1. Bi-doped Ge (Fd-3m, 6.8×10²⁰ cm⁻³, 1.56 at.% substitutional Bi), non-SOC calculation, ordered array of neutral impurities, host at its undoped r2SCAN lattice constants, conduction band edge defined at L: r²SCAN (remark: the same calculation in HSE06 missed its lab check; the band edge that is followed isn't the host's outermost in this method) computed band gap change of the undoped host at the same electron concentration in a jellium background -0.007 eV
2. 2H-WSe2 (P63/mmc) with Ta on 4.17% of the W sites (6.7×10²⁰ cm⁻³), bulk layered crystal, periodic array of neutral dopants, at the undoped r2SCAN+rVV10 lattice, no spin-orbit coupling: r2SCAN on r2SCAN+rVV10 geometries (remark: the same calculation in HSE06 missed its lab check) computed Δ(EC − EV) of the pristine host with the same density p of jellium-compensated holes 0.008 eV
3. Bi-doped Ge (Fd-3m, 8.1×10²⁰ cm⁻³, 1.85 at.% substitutional Bi), non-SOC calculation, ordered array of neutral impurities, host at its undoped r2SCAN lattice constants, conduction band edge defined at L: LAK on r2SCAN geometries (remark: the same calculation in HSE06 missed its lab check) computed band gap change of the undoped host at the same electron concentration in a jellium background -0.008 eV
4. Sb-doped Ge (Fd-3m, 3.4×10²⁰ cm⁻³, 0.781 at.% substitutional Sb), non-SOC calculation, ordered array of neutral impurities, host at its undoped r2SCAN lattice constants, conduction band edge defined at L: TASK on r2SCAN geometries (remark: the same calculation in HSE06 missed its lab check; the band edge that is followed isn't the host's outermost in this method) computed band gap change of the undoped host at the same electron concentration in a jellium background -0.006 eV
5. ZnO (P63mc) with B on 6.25% of the Zn sites (2.6×10²¹ cm⁻³), periodic array of neutral dopants, at the undoped r2SCAN lattice, no spin-orbit coupling: LAK on r2SCAN geometries (remark: the same calculation in HSE06 missed its lab check) computed band gap change of the undoped host at the same electron concentration in a jellium background -0.026 eV, upward shift of the absorption onset energy (pristine host, same electron density, uniform neutralising background) 1.948 eV, optical mass m_opt with the donors replaced by host atoms and jellium at the same free-electron count 0.579 m_e, unscreened plasma frequency of the undoped host with the same number of electrons in a jellium background 2.51 eV
6. Se-doped InAs (F-43m, 6.25% of As sites substituted, 1.1×10²¹ cm⁻³), neutral dopant repeated periodically, cell clamped at the dopant-free r2SCAN+rVV10 lattice, SO coupling ignored: r²SCAN (remark: the same calculation in HSE06 missed its lab check) computed band gap change of the undoped host at the same electron concentration in a jellium background -0.015 eV
7. SnO2 (P42/mnm) with a substitutional bromine concentration of 1.1×10²¹ cm⁻³ (2.08% of the oxygen positions), periodic array of neutral dopants, at the undoped r2SCAN lattice, site symmetry m, no spin-orbit coupling: TASK on r2SCAN geometries (remark: the same calculation in HSE06 missed its lab check; another form is close in energy, and other methods may prefer it) computed band gap change of the undoped host at the same electron concentration in a jellium background -0.021 eV, upward shift of the absorption onset energy (pristine host, same electron density, uniform neutralising background) 1.390 eV, optical mass m_opt with the donors replaced by host atoms and jellium at the same free-electron count 0.412 m_e, unscreened plasma frequency of the undoped host with the same number of electrons in a jellium background 1.96 eV
8. Si3Ge (P-4m2) with Ga on 3.12% of the Ge sites (3.8×10²⁰ cm⁻³), ordered alloy, periodic array of neutral dopants, at the undoped r2SCAN lattice, no spin-orbit coupling: TASK on r2SCAN geometries (remark: the same calculation in HSE06 missed its lab check) computed Δ(EC − EV) of the pristine host with the same density p of jellium-compensated holes 0.008 eV, optical mass of the pristine host at the same hole density with compensating jellium 0.295 m_e, bare plasma energy of the undoped host with the same number of holes in jellium 1.33 eV
9. 2H-WSe2 (P63/mmc) with Nb on 4.17% of the W sites (6.7×10²⁰ cm⁻³), bulk layered crystal, periodic array of neutral dopants, at the undoped r2SCAN+rVV10 lattice, no spin-orbit coupling: HSE06 on r2SCAN+rVV10 geometries (remark: this method missed its lab check) computed Δ(EC − EV) of the pristine host with the same density p of jellium-compensated holes -0.030 eV
10. C-doped InP (F-43m, 6.25% of P sites substituted, 1.2×10²¹ cm⁻³), neutral dopant repeated periodically, cell clamped at the dopant-free r2SCAN+rVV10 lattice, SO coupling ignored: HSE06 on r2SCAN geometries (remark: this method missed its lab check) computed Δ(EC − EV) of the pristine host with the same density p of jellium-compensated holes -0.009 eV, blue shift of the absorption edge of the undoped host at the same hole concentration in jellium 0.531 eV, optical mass of the pristine host at the same hole density with compensating jellium 0.523 m_e, bare plasma energy of the undoped host with the same number of holes in jellium 1.80 eV
11. InGaZnO4:Hf (R3m, 25% substitution on the Zn site, [Hf] = 3.1×10²¹ cm⁻³), crystalline, Ga and Zn in distinct layers, ordered neutral dopants, lattice constants fixed at pristine r2SCAN values, SOC neglected: r²SCAN (remark: the same calculation in HSE06 missed its lab check) computed band gap change of the undoped host at the same electron concentration in a jellium background -0.028 eV, upward shift of the absorption onset energy (pristine host, same electron density, uniform neutralising background) 2.698 eV, optical mass m_opt with the donors replaced by host atoms and jellium at the same free-electron count 0.786 m_e, unscreened plasma frequency of the undoped host with the same number of electrons in a jellium background 3.28 eV
12. 4H polytype of SiC (P6₃mc) with arsenic substituted for 2.08% of its carbon atoms (1.0×10²¹ dopants per cm³), neutral dopant in a periodic supercell, hexagonal site with 4 Si neighbors, undoped r2SCAN lattice parameters, 3m site symmetry, without SOC: TASK on r2SCAN geometries (remark: the same calculation in HSE06 missed its lab check; another form is close in energy, and other methods may prefer it) computed band gap change of the undoped host at the same electron concentration in a jellium background -0.026 eV, optical mass m_opt with the donors replaced by host atoms and jellium at the same free-electron count 0.417 m_e, unscreened plasma frequency of the undoped host with the same number of electrons in a jellium background 1.83 eV
13. 4H-SiC (P63mc) with Sb on 6.25% of the Si sites (3.0×10²¹ cm⁻³), periodic array of neutral dopants, site beside 4 C (quasi-cubic), at the undoped r2SCAN lattice, site symmetry 3m, no spin-orbit coupling: TASK on r2SCAN geometries (remark: the same calculation in HSE06 missed its lab check; another form is close in energy, and other methods may prefer it) computed band gap change of the undoped host at the same electron concentration in a jellium background -0.077 eV, optical mass m_opt with the donors replaced by host atoms and jellium at the same free-electron count 0.489 m_e, unscreened plasma frequency of the undoped host with the same number of electrons in a jellium background 2.92 eV
14. InGaZnO4 (R3m) with [Hf_Ga] = 4.9×10²⁰ cm⁻³ (4% of all Ga sites), crystalline, Ga and Zn in distinct layers, ordered neutral dopants, lattice constants fixed at pristine r2SCAN values, SOC neglected: TASK on r2SCAN geometries (remark: the same calculation in HSE06 missed its lab check) computed band gap change of the undoped host at the same electron concentration in a jellium background -0.011 eV, upward shift of the absorption onset energy (pristine host, same electron density, uniform neutralising background) 0.714 eV, optical mass m_opt with the donors replaced by host atoms and jellium at the same free-electron count 0.367 m_e, unscreened plasma frequency of the undoped host with the same number of electrons in a jellium background 1.36 eV
15. SnO2 (P42/mnm) with a substitutional tantalum concentration of 1.1×10²¹ cm⁻³ (4.17% of the tin positions), neutral dopants in a periodic supercell, undoped r2SCAN lattice parameters, without SOC: r²SCAN (remark: the same calculation in HSE06 missed its lab check) computed band gap change of the undoped host at the same electron concentration in a jellium background -0.007 eV, upward shift of the absorption onset energy (pristine host, same electron density, uniform neutralising background) 1.483 eV, optical mass m_opt with the donors replaced by host atoms and jellium at the same free-electron count 0.405 m_e, unscreened plasma frequency of the undoped host with the same number of electrons in a jellium background 1.98 eV
16. GaN (P63mc) with Zn on 1.39% of the Ga sites (6.1×10²⁰ cm⁻³), periodic array of neutral dopants, at the undoped r2SCAN lattice, no spin-orbit coupling: LAK on r2SCAN geometries (remark: the same calculation in HSE06 missed its lab check) computed Δ(EC − EV) of the pristine host with the same density p of jellium-compensated holes 0.014 eV, blue shift of the absorption edge of the undoped host at the same hole concentration in jellium 0.184 eV, optical mass of the pristine host at the same hole density with compensating jellium 1.49 m_e, bare plasma energy of the undoped host with the same number of holes in jellium 0.750 eV
17. ZnO (P63mc) with H on 6.25% of the O sites (2.6×10²¹ cm⁻³), periodic array of neutral dopants, at the undoped r2SCAN lattice, site symmetry 3m, no spin-orbit coupling: LAK on r2SCAN geometries (remark: the same calculation in HSE06 missed its lab check; another form is close in energy, and other methods may prefer it) computed band gap change of the undoped host at the same electron concentration in a jellium background -0.026 eV, upward shift of the absorption onset energy (pristine host, same electron density, uniform neutralising background) 1.948 eV, optical mass m_opt with the donors replaced by host atoms and jellium at the same free-electron count 0.579 m_e, unscreened plasma frequency of the undoped host with the same number of electrons in a jellium background 2.51 eV
18. Ga-doped 3C-SiC (F-43m) with 3.7% of the Si sites substituted (1.8×10²¹ cm⁻³), neutral dopants in a periodic supercell, undoped r2SCAN lattice parameters, without SOC: TASK on r2SCAN geometries (remark: the same calculation in HSE06 missed its lab check) computed Δ(EC − EV) of the pristine host with the same density p of jellium-compensated holes 0.049 eV, optical mass of the pristine host at the same hole density with compensating jellium 0.682 m_e, bare plasma energy of the undoped host with the same number of holes in jellium 1.90 eV
19. Si3Ge (P-4m2) doped with bismuth to 7.5×10²⁰ cm⁻³ (2.08% of the silicon sites), ordered alloy, periodic array of neutral dopants, site beside 2 Si and 2 Ge, at the undoped r2SCAN lattice, site symmetry mm2, no spin-orbit coupling: r²SCAN (remark: the same calculation in HSE06 missed its lab check; another form is close in energy, and other methods may prefer it) computed band gap change of the undoped host at the same electron concentration in a jellium background -0.001 eV
20. GaAs:Te (F-43m, N_Te = 3.4×10²⁰ cm⁻³, 1.56% of As sites), neutral dopants in a periodic supercell, undoped r2SCAN lattice parameters, without SOC: TASK on r2SCAN geometries (remark: the same calculation in HSE06 missed its lab check) computed band gap change of the undoped host at the same electron concentration in a jellium background -0.006 eV
21. Te-doped 3C-SiC (F-43m) with 3.12% of the C sites substituted (1.5×10²¹ cm⁻³), neutral dopants in a periodic supercell, undoped r2SCAN lattice parameters, without SOC: TASK on r2SCAN geometries (remark: the same calculation in HSE06 missed its lab check) computed band gap change of the undoped host at the same electron concentration in a jellium background -0.087 eV, optical mass m_opt with the donors replaced by host atoms and jellium at the same free-electron count 0.382 m_e, unscreened plasma frequency of the undoped host with the same number of electrons in a jellium background 3.30 eV
22. P-doped 3C-SiC (F-43m) with 3.7% of the C sites substituted (1.8×10²¹ cm⁻³), neutral dopants in a periodic supercell, undoped r2SCAN lattice parameters, without SOC: LAK on r2SCAN geometries (remark: the same calculation in HSE06 missed its lab check) computed band gap change of the undoped host at the same electron concentration in a jellium background -0.060 eV, optical mass m_opt with the donors replaced by host atoms and jellium at the same free-electron count 0.385 m_e, unscreened plasma frequency of the undoped host with the same number of electrons in a jellium background 2.53 eV
23. InAs (F-43m) with Ge on 1.56% of the In sites (2.8×10²⁰ cm⁻³), periodic array of neutral dopants, at the undoped r2SCAN+rVV10 lattice, no spin-orbit coupling: TASK on r2SCAN geometries (remark: the same calculation in HSE06 missed its lab check) computed band gap change of the undoped host at the same electron concentration in a jellium background -0.011 eV
24. Sb-doped SiGe (F-43m, 6.25% of Ge sites substituted, 1.5×10²¹ cm⁻³), neutral dopants arranged periodically in an ordered alloy, fixed undoped r2SCAN cell, without spin-orbit interaction: LAK on r2SCAN geometries (remark: the same calculation in HSE06 missed its lab check) computed band gap change of the undoped host at the same electron concentration in a jellium background -0.008 eV
25. 4H polytype of SiC (P6₃mc) with boron substituted for 2.08% of its carbon atoms (1.0×10²¹ dopants per cm³), periodically repeated neutral dopants, k site coordinated by 4 Si, r2SCAN lattice constants of the pristine host, site symmetry 3m, no SOC: r²SCAN (remark: the same calculation in HSE06 missed its lab check; another form is close in energy, and other methods may prefer it) computed Δ(EC − EV) of the pristine host with the same density p of jellium-compensated holes 0.025 eV, optical mass of the pristine host at the same hole density with compensating jellium 1.08 m_e, bare plasma energy of the undoped host with the same number of holes in jellium 1.13 eV
26. GaAs (F-43m) with Be on 3.7% of the Ga sites (8.1×10²⁰ cm⁻³), periodic array of neutral dopants, at the undoped r2SCAN lattice, no spin-orbit coupling: r²SCAN (remark: the same calculation in HSE06 missed its lab check) computed Δ(EC − EV) of the pristine host with the same density p of jellium-compensated holes 0.007 eV, blue shift of the absorption edge of the undoped host at the same hole concentration in jellium 0.477 eV, optical mass of the pristine host at the same hole density with compensating jellium 0.415 m_e, bare plasma energy of the undoped host with the same number of holes in jellium 1.64 eV
27. InGaZnO4:Ge (R3m, 11.1% substitution on the In site, [Ge] = 1.4×10²¹ cm⁻³), crystalline, Ga and Zn in distinct layers, ordered neutral dopants, lattice constants fixed at pristine r2SCAN values, SOC neglected: TASK on r2SCAN geometries (remark: the same calculation in HSE06 missed its lab check) computed band gap change of the undoped host at the same electron concentration in a jellium background -0.034 eV, upward shift of the absorption onset energy (pristine host, same electron density, uniform neutralising background) 1.243 eV, optical mass m_opt with the donors replaced by host atoms and jellium at the same free-electron count 0.473 m_e, unscreened plasma frequency of the undoped host with the same number of electrons in a jellium background 1.99 eV
28. 3C polytype of SiC (F-43m) in which arsenic substitutes for 1.56% of the carbon atoms (7.6×10²⁰ dopants per cm³), neutral dopants in a periodic supercell, undoped r2SCAN lattice parameters, without SOC: LAK on r2SCAN geometries (remark: the same calculation in HSE06 missed its lab check) computed band gap change of the undoped host at the same electron concentration in a jellium background -0.025 eV, optical mass m_opt with the donors replaced by host atoms and jellium at the same free-electron count 0.350 m_e, unscreened plasma frequency of the undoped host with the same number of electrons in a jellium background 1.72 eV
29. SnO2 (P42/mnm) with a substitutional antimony concentration of 1.7×10²¹ cm⁻³ (6.25% of the tin positions), neutral dopants in a periodic supercell, undoped r2SCAN lattice parameters, without SOC: LAK on r2SCAN geometries (remark: the same calculation in HSE06 missed its lab check) computed band gap change of the undoped host at the same electron concentration in a jellium background -0.004 eV, upward shift of the absorption onset energy (pristine host, same electron density, uniform neutralising background) 1.777 eV, optical mass m_opt with the donors replaced by host atoms and jellium at the same free-electron count 0.453 m_e, unscreened plasma frequency of the undoped host with the same number of electrons in a jellium background 2.29 eV
30. heavily oxygen-doped GaN (P63mc, 6.25% of the nitrogen replaced, 2.7×10²¹ dopant atoms/cm³), neutral dopants in a periodic supercell, undoped r2SCAN lattice parameters, without SOC: r²SCAN (remark: the same calculation in HSE06 missed its lab check) computed band gap change of the undoped host at the same electron concentration in a jellium background -0.053 eV, upward shift of the absorption onset energy (pristine host, same electron density, uniform neutralising background) 2.169 eV, optical mass m_opt with the donors replaced by host atoms and jellium at the same free-electron count 0.637 m_e, unscreened plasma frequency of the undoped host with the same number of electrons in a jellium background 2.44 eV
31. SiC (polytype 4H, P63mc) with 7.6×10²⁰ cm⁻³ of B impurities at 1.56% occupancy of the Si sublattice, neutral dopant in a periodic supercell, hexagonal site with 4 C neighbors, undoped r2SCAN lattice parameters, 3m site symmetry, without SOC: TASK on r2SCAN geometries (remark: the same calculation in HSE06 missed its lab check; another form is close in energy, and other methods may prefer it) computed Δ(EC − EV) of the pristine host with the same density p of jellium-compensated holes 0.020 eV, optical mass of the pristine host at the same hole density with compensating jellium 1.05 m_e, bare plasma energy of the undoped host with the same number of holes in jellium 0.998 eV
32. 3C polytype of SiC (F-43m) in which phosphorus substitutes for 1.56% of the silicon atoms (7.6×10²⁰ dopants per cm³), neutral dopants in a periodic supercell, undoped r2SCAN lattice parameters, without SOC: HSE06 on r2SCAN geometries (remark: this method missed its lab check) computed band gap change of the undoped host at the same electron concentration in a jellium background -0.034 eV, optical mass m_opt with the donors replaced by host atoms and jellium at the same free-electron count 0.332 m_e, unscreened plasma frequency of the undoped host with the same number of electrons in a jellium background 1.77 eV